Simulation summary

germanium diselenide (Ibam, orthorhombic); r2SCAN with spin–orbit coupling (remark: The undoped crystal's own electrons and holes change the coefficient by 10 μV/K or more up to 10¹⁸ per cm³ at 900 K, and the second set's often at heavier doping and lower temperature too. Those values hang on the gap, and on giving electrons and holes the same relaxation time. r2SCAN usually makes a gap too narrow. HSE06 gives these bands a gap of 1.71 eV); undoped conductivity over relaxation time (a, 600 K): 7.8e-05 ×10¹⁸ per Ω m s; undoped conductivity over relaxation time (a, 900 K): 0.0064 ×10¹⁸ per Ω m s; undoped conductivity over relaxation time (b, 600 K): 9.2e-05 ×10¹⁸ per Ω m s; undoped conductivity over relaxation time (b, 900 K): 0.0072 ×10¹⁸ per Ω m s; undoped conductivity over relaxation time (c, 600 K): 7.7e-05 ×10¹⁸ per Ω m s; undoped conductivity over relaxation time (c, 900 K): 0.0064 ×10¹⁸ per Ω m s
ordered Mg0.5Hg0.25Zn0.25Se (I-42m, tetragonal); r2SCAN+rVV10; highest phonon frequency: 330 cm-1; highest longitudinal phonon frequency at gamma: 330 cm-1; mean phonon frequency: 161 cm-1; Debye temperature of the mean phonon frequency: 309 K; widest phonon gap: 51 cm-1; zero point energy: 29.9 meV/atom